| formula | case | functional | remark | smallest-magnitude principal value of the ³¹P hyperfine tensor [MHz] | ³¹P principal hyperfine coupling constant (intermediate in magnitude) [MHz] | ³¹P principal hyperfine coupling constant (largest in magnitude) [MHz] |
|---|---|---|---|---|---|---|
| zinc-blende GaP | O–vacancy defect pair (OP–VGa), charge -1, spin 1/2, about C1 symmetry, nucleus: P with 4 Ga at 2.36 to 2.41 Å, 3.97 Å from the atom with the most spin | HSE06 | the isotropic part lacks core polarization | 20.1 | 21.1 | 68.3 |